According to DFT (LDA), trigonal CHf2N4 (P-3m1, #164) (+2% strain along [0001], no Poisson relaxation) has an energy relative to the unstrained cell of 4.984 meV/atom and a uniaxial stress, positive in tension of 6.942 GPa.

According to PET-MAD-S 1.6 (machine-learned potential), monoclinic CaHf2O7Zr (C2, #5) (-1% isotropic strain within the (001) plane) has an energy relative to the unstrained cell of 1.720 meV/atom and a mean in-plane stress, positive in tension of -1.852 GPa.

According to LAK, cubic AgCuSb (F-43m, #216) (-3% isotropic strain within the (001) plane) (remark: doubtful) has an energy relative to the unstrained cell of 7.852 meV/atom.

At the SevenNet-l3i5 (machine-learned potential) level, antiperovskite La3InO (Pm-3m) (+2.25% uniaxial strain along [110], other dimensions held) shows an energy relative to the unstrained cell of 3.430 meV/atom and a uniaxial stress, positive in tension of 1.760 GPa.

At the SCAN level, t-zirconium(IV) oxide (applied [100]–[001] shear of +4.5%) shows an energy relative to the unstrained cell of 2.285 meV/atom and a shear stress of 1.332 GPa.

At the DFT (r2SCAN) level, InGaAl2N4 (I-42m) (-2.4% biaxial strain in the (001) plane) shows an energy relative to the unstrained cell of 11.33 meV/atom and a mean in-plane stress, positive in tension of -6.447 GPa.

At the r2SCAN+D3(BJ)-ATM level, tetradymite-type Bi2SeTe2 (+3% strain along [1-100], no Poisson relaxation) shows an energy relative to the unstrained cell of 6.495 meV/atom and a uniaxial stress, positive in tension of 2.060 GPa.

At the DFT (r2SCAN) level, pyrite-type zinc dioxide (-3% isotropic strain within the (001) plane) shows an energy relative to the unstrained cell of 16.25 meV/atom and a mean in-plane stress, positive in tension of -9.504 GPa.

At the DFT (r2SCAN) level, orthorhombic BaO4Sr (Cmmm, #65) (-1% isotropic strain within the (100) plane) shows an energy relative to the unstrained cell of 1.743 meV/atom and a mean in-plane stress, positive in tension of -1.837 GPa.

According to DFT (r2SCAN), chalcopyrite silver aluminium diselenide (uniaxial [100] strain of +1%) has an energy relative to the unstrained cell of 0.278 meV/atom and a uniaxial stress, positive in tension of 0.366 GPa.

At the SCAN+rVV10 level, rhombohedral ClCsF6 (R-3m, #166) (uniaxial [11-20] strain of -2%) shows an energy relative to the unstrained cell of 0.470 meV/atom and a uniaxial stress, positive in tension of -0.319 GPa.

At the r2SCAN+D3(BJ)-ATM level, trigonal Ca2In2S5 (P-3m1, #164) (-1.6% isotropic strain within the (0001) plane) shows an energy relative to the unstrained cell of 4.134 meV/atom and a mean in-plane stress, positive in tension of -1.690 GPa.